Task: estimate the DFT-r2SCAN result for β-HfB2O5.
Answer: stabilisation energy of the self-trapped hole relative to the delocalised hole 0.72 eV, self-trapped hole (STH) level above Ev 1.90 eV and STH level depth on oxygen 1.90 eV

Task: estimate the r2SCAN+rVV10 result for CsPmTe2 (space group R-3m, No. 166) (remark: no self-trapped carrier was found).
Answer: stabilisation energy of the self-trapped hole relative to the delocalised hole 0.00 eV

Q: What does DFT-r2SCAN give for cubic double perovskite Sr2AlSbO6?
A: The stabilisation energy of the self-trapped hole relative to the delocalised hole is 0.25 eV and the self-trapped hole (STH) level above Ev is 1.16 eV.

Task: estimate the DFT-r2SCAN result for SrCa4O5 (space group C2/m).
Answer: stabilisation energy of the self-trapped hole relative to the delocalised hole 0.26 eV and self-trapped hole (STH) level above Ev 1.01 eV

Q: What does DFT-r2SCAN give for Cd4B6O13 (space group I-43m, No. 217)?
A: The stabilisation energy of the self-trapped hole relative to the delocalised hole is 0.72 eV and the self-trapped hole (STH) level above Ev is 1.88 eV.

Q: What does r2SCAN+rVV10 give for CsVO3 (space group Pbcm)?
A: The stabilisation energy of the self-trapped hole relative to the delocalised hole is 0.62 eV and the self-trapped hole (STH) level above Ev is 1.49 eV.

Task: estimate the r2SCAN+rVV10 result for K5(CN2)2(NH2) (space group Pccn, No. 56).
Answer: stabilisation energy of the self-trapped hole relative to the delocalised hole 0.61 eV and self-trapped hole (STH) level above Ev 1.61 eV

Task: estimate the DFT-r2SCAN result for BeGaB3O7 (space group C2221, No. 20).
Answer: stabilisation energy of the self-trapped hole relative to the delocalised hole 0.45 eV and self-trapped hole (STH) level above Ev 1.68 eV

Q: What does DFT-r2SCAN give for SrO (space group P63/mmc, No. 194)?
A: The stabilisation energy of the self-trapped hole relative to the delocalised hole is 0.61 eV and the self-trapped hole (STH) level above Ev is 1.56 eV.

Task: estimate the DFT-r2SCAN result for Li2AlBS4 (space group I-4, No. 82).
Answer: stabilisation energy of the self-trapped hole relative to the delocalised hole 0.24 eV and self-trapped hole (STH) level above Ev 1.15 eV

Task: estimate the DFT-r2SCAN result for Li24V8O31(O2) (space group Cm, No. 8).
Answer: stabilisation energy of the self-trapped hole relative to the delocalised hole 1.16 eV and self-trapped hole (STH) level above Ev 2.37 eV

Task: estimate the DFT-r2SCAN result for Sc2WO6 (space group P321, No. 150).
Answer: stabilisation energy of the self-trapped hole relative to the delocalised hole 0.87 eV and self-trapped hole (STH) level above Ev 2.21 eV

Q: What does DFT-r2SCAN give for KInNb2B4O12 (space group Pc, No. 7)?
A: The stabilisation energy of the self-trapped hole relative to the delocalised hole is 1.23 eV and the self-trapped hole (STH) level above Ev is 2.50 eV.

Q: What does DFT-r2SCAN give for CaPbW2O8 (space group I-4, No. 82)?
A: The stabilisation energy of the self-trapped hole relative to the delocalised hole is 0.33 eV and the self-trapped hole (STH) level above Ev is 1.10 eV.

Q: What does DFT-r2SCAN give for Li2TiSiO5 (space group P4/nmm, No. 129)?
A: The stabilisation energy of the self-trapped hole relative to the delocalised hole is 0.57 eV and the self-trapped hole (STH) level above Ev is 2.61 eV.

Task: estimate the r2SCAN+rVV10 result for Si20S39 (space group P1, No. 1).
Answer: stabilisation energy of the self-trapped hole relative to the delocalised hole 0.71 eV and self-trapped hole (STH) level above Ev 1.46 eV

Q: What does DFT-r2SCAN give for RbCa2Mo2O8(OH)·H2O (space group Cm, No. 8)?
A: The stabilisation energy of the self-trapped hole relative to the delocalised hole is 1.48 eV, the self-trapped hole (STH) level above Ev is 3.10 eV and the STH level depth on oxygen is 3.10 eV.

Q: What does DFT-r2SCAN give for Na5InO4 (space group Pmmn)?
A: The stabilisation energy of the self-trapped hole relative to the delocalised hole is 0.53 eV and the self-trapped hole (STH) level above Ev is 1.45 eV.

Task: estimate the r2SCAN+rVV10 result for Sb2O3 (space group Fd-3m).
Answer: stabilisation energy of the self-trapped hole relative to the delocalised hole 0.37 eV and self-trapped hole (STH) level above Ev 1.04 eV

Task: estimate the DFT-r2SCAN result for NaSrPaZrO6 (space group P21, No. 4).
Answer: stabilisation energy of the self-trapped hole relative to the delocalised hole 0.49 eV and self-trapped hole (STH) level above Ev 1.49 eV

Q: What does DFT-r2SCAN give for scheelite-type HfGeO4?
A: The stabilisation energy of the self-trapped hole relative to the delocalised hole is 0.50 eV and the self-trapped hole (STH) level above Ev is 1.61 eV.

Task: estimate the DFT-r2SCAN result for LaTiClF6 (space group Pnma, No. 62).
Answer: stabilisation energy of the self-trapped hole relative to the delocalised hole 1.26 eV and self-trapped hole (STH) level above Ev 3.01 eV

Q: What does r2SCAN+rVV10 give for Mg4Zn4P12ON24 (space group P-43m, No. 215)?
A: The stabilisation energy of the self-trapped hole relative to the delocalised hole is 1.08 eV and the self-trapped hole (STH) level above Ev is 2.23 eV.

Q: What does r2SCAN+rVV10 give for KTeF5 (space group P4/nmm, No. 129)?
A: The stabilisation energy of the self-trapped hole relative to the delocalised hole is 1.13 eV and the self-trapped hole (STH) level above Ev is 3.99 eV.